Calculations on trigonal RaCoO₆At (P312, No. 149) with SCAN+rVV10 (remark: doubtful: it includes the strain energy of another functional's geometry) yield a formation energy per atom of -1.4 eV/atom.
Calculations on monoclinic B₂PAs (Cm, No. 8) (+1.2% in-plane biaxial strain, (101̄0)-oriented (pseudocubic {211})) with DSH yield a calculated widest band gap in the vicinity of the Fermi level of 1.583 eV and a calculated energy separation between the highest filled and lowest empty states of 1.583 eV.
Calculations on cerium at the lanthanum position (Ce_La) in anti-ThCr2Si2-type La₂BiO₂ (with 10% cerium) with LDA (remark: doubtful: the average over energy may be far from the value at the Fermi level itself, and can even change the other way) yield a DOS within ~0.4 eV of E_F of 0.704 states/eV per atom.
With SCAN, we obtain for arsenic at the phosphorus position (As_P) (next to 6 Hf and 3 Os) in trigonal HfOsP (P31m, No. 157) (on 1 of 9 sublattice sites) (remark: doubtful: it includes the strain energy of another functional's geometry) a substitution energy of 0.9 eV.